Calculated properties

DFT (PBEsol) predicts that Ga2GeTe (I-42d) has a shear modulus μ of 30 GPa and an elastic modulus of 76 GPa.
r2SCAN+D4 gives triclinic C₁₆H₁₅N₃ (No. 2) a shear modulus μ of 4 GPa and an elastic modulus of 10 GPa.